alpha-quartz GeO2 (P3121), (0001) surface, 7.6 Å film / DFT-PBEsol / ionization potential 8.24 eV
MnFe2Co2 (Imm2), (010) surface, 5.2 Å film / MEAM (force field) / surface energy 2.20 J/m2
InGaMgO4 (R3m), neutral In-on-Ga antisite, 28-atom cell, from the pure elements / SevenNet-l3i5 (machine-learned potential) / formation energy 1.30 eV
SnBiSbTe4 (R3m), sheet, 2 layers / HSE06@PBE (remark: doubtful) / electron affinity 4.27 eV
AuCu3-type ScIn3 (Pm-3m) / DFT-PBEsol / lattice constant a 4.450 Å [experiment: a = 4.477 Å (Cu3Au type)]
ordered Sn0.5Ge0.25Si0.25 (P3m1) / PET-OMAD-S (machine-learned potential) / formation energy 0.12 eV/atom
antifluorite Li2Se, (110) face, d_slab = 17.0 Å / HSE06@PBE / theoretical band gap 3.94 eV
NiFeB2 (Amm2), (010) face, d_slab = 4.3 Å / DFT-PBEsol / mean distance to the nearest neighbour 1.925 Å / distance between the film's outermost nuclei 2.857 Å / shortest distance between two atoms 1.762 Å